DFT results

Q: What does r²SCAN+D3(BJ)-ATM give for Sb substituting for Te (7-fold site) in KNaPtTe2 (Cmc21) (1 in 12)?
A: The total spin moment ms of the cell is 1 μ_B and the highest spin moment of any atom is 0.248 μ_B.

Q: What does DFT (r2SCAN) give for substitutional rhenium on the silicon site (site 4 of 5) in 15R-SiC (1 out of 35)?
A: The total spin moment ms of the cell is 1 μ_B and the highest spin moment of any atom is 0.526 μ_B.

Q: What does DFT (PBEsol) give for a neutral Sc vacancy (site 2 of 4) in YScN2 (R3m) (48-atom cell) (remark: doubtful: it relaxed to a cell whose proportions differ from the given one's by over 8%)?
A: The total spin moment ms of the cell is 0.118 μ_B and the highest spin moment of any atom is 0.020 μ_B.

Q: What does MS-B86bl give for a substitutional tungsten impurity in hexagonal diamond Si (1 out of 36)?
A: The total spin moment ms of the cell is 2 μ_B and the highest spin moment of any atom is 1.258 μ_B.

Q: What does N12 give for Cu substituting for Ga (3-fold site) in FeGa3 (P42/mnm) (1 in 24) (remark: doubtful: the moment doesn't fit the electron count, so bands are partly filled on this k-mesh)?
A: The total spin moment ms of the cell is 1.813 μ_B and the highest spin moment of any atom is 0.880 μ_B.

Q: What does LMBJ give for substitutional bismuth on the tellurium site in Mg2Cd2Se3Te (R3m, no. 160) (1 out of 4) (remark: doubtful: the moment doesn't fit the electron count, so bands are partly filled on this k-mesh)?
A: The total spin moment ms of the cell is 0.778 μ_B and the highest spin moment of any atom is 0.260 μ_B.

Q: What does DFT (r2SCAN) give for Zr substituting for Zn in wurtzite ZnS (P63mc) (1 in 18)?
A: The total spin moment ms of the cell is 2 μ_B and the highest spin moment of any atom is 1.024 μ_B.

Q: What does r²SCAN+D3(BJ)-ATM give for the neutral titanium self-interstitial in Hf2TiGeO8 (P2, no. 3) (36-atom simulation cell)?
A: The total spin moment ms of the cell is 2 μ_B and the highest spin moment of any atom is 0.699 μ_B.

Q: What does r²SCAN+rVV10 give for substitutional antimony on the sulfur site (site 1 of 3) in Zn8S3Se4Te (Pm, no. 6) (1 out of 6) (remark: doubtful: the moment doesn't fit the electron count, so bands are partly filled on this k-mesh)?
A: The total spin moment ms of the cell is 0.537 μ_B and the highest spin moment of any atom is 0.121 μ_B.

Q: What does DFT (LDA) give for a neutral N vacancy (next to 1 Al and 3 Ga) in Ga4Al3N3P4 (Cm) (42-atom cell) (remark: doubtful)?
A: The total spin moment ms of the cell is 0.001 μ_B and the highest spin moment of any atom is 0.000 μ_B.

Task: estimate the DFT (PBEsol) result for substitutional iridium on the cobalt site in CoNiCuSi (F-43m, no. 216) (1 out of 8) (remark: doubtful).
Answer: total spin moment ms of the cell 0.000 μ_B, highest spin moment of any atom 0.000 μ_B and spin polarization P close to the Fermi level -1.54 %

Task: estimate the rVV10 result for substitutional arsenic on the sulfur site in GaSF (Pnnm, no. 58) (1 out of 8).
Answer: total spin moment ms of the cell 1 μ_B and highest spin moment of any atom 0.390 μ_B